Simulation summary

Compound & Space group & Method & Remark & Magnetic moment per atom [μB per atom] & experiment \\
\hline
H2Na2SSe & #26 & r2SCAN & - & 0.00 & - \\
Ba4Nb7O15 & P4/mmm & r2SCAN & - & 0.00 & - \\
Al3Be3C3N & #166 & r2SCAN & - & 0.00 & - \\
holmium nitride & #225 & r2SCAN & 4f moments left out & 0.00 & saturation moment per atom 4.6 μB (0 K) \\
CuNaS4Sb2 & #31 & r²SCAN+rVV10 & - & 0.00 & - \\
Au2Si2Sr & #139 & PBEsol & - & 0.00 & - \\
Cu3O5Sr2 & #65 & rev-vdW-DF2 & - & 0.00 & - \\
Si2O(PO4)2 & P-1 & r2SCAN & - & 0.00 & - \\
MgMoTe2Br2 & P3m1 & rev-vdW-DF2 & - & 0.00 & - \\
La6InGa & Pm & r²SCAN+rVV10 & - & 0.00 & - \\
Ca2Tl & #194 & r2SCAN & - & 0.00 & - \\
Zn2Al3Sb3Te2 & C2 & r²SCAN+rVV10 & - & 0.00 & - \\
BaAuTl3 & I4mm & PBEsol & - & 0.00 & - \\
fluorite-type LuH2 & Fm-3m & r²SCAN+rVV10 & - & 0.00 & - \\
Mg2RuY2 & #139 & r2SCAN & - & 0.00 & - \\
Ni(OH)2 & P41212 & r2SCAN & - & 0.00 & - \\
Ca11O18SSi4 & #139 & r2SCAN & - & 0.00 & - \\
NaS7SiY3 & #173 & r2SCAN & - & 0.00 & - \\
Au3Bi2Tl & #156 & PBE & - & 0.00 & - \\
TaTc2V & #225 & r2SCAN & - & 0.00 & - \\
AgO2Pb & #166 & r2SCAN & - & 0.00 & - \\
Sc2ZrIn & P4/mmm & r2SCAN & - & 0.59 & - \\
AsSbZr & #129 & r2SCAN & - & 0.00 & - \\
pyrite-type SiP2 & Pa-3 & r2SCAN & - & 0.00 & - \\
nickel(II) telluride & #160 & r²SCAN+rVV10 & - & 0.00 & - \\
K3NaO6Pb4 & #146 & r2SCAN & - & 0.00 & - \\
MoTi & #227 & PBE & - & 0.00 & - \\
CuLaPbSSe2 & #63 & r²SCAN+rVV10 & - & 0.00 & - \\
CuNbS2 & #186 & r2SCAN & - & 0.00 & - \\
C6CaLi2P & #156 & r²SCAN+rVV10 & - & 0.00 & - \\
H5MoO9TeTl3 & #1 & r²SCAN+rVV10 & - & 0.00 & - \\
ordered Ga0.75Al0.25Se & #156 & vdW-DF-cx & - & 0.00 & - \\